Calculations on an isolated Ta adatom on graphene with r2SCAN+rVV10 yield a closest C separation at the diffusion saddle point (lowest-barrier hop) of 2.27 Å, an adatom height at the transition state of the easiest hop, relative to the clean surface's outermost atom of 2.10 Å, a q_Bader at the saddle point of the easiest hop of 0.65 e and a magnitude of the Hirshfeld atomic spin population N↑ − N↓ of the adatom at the easiest hop's saddle point of 3.58 μB.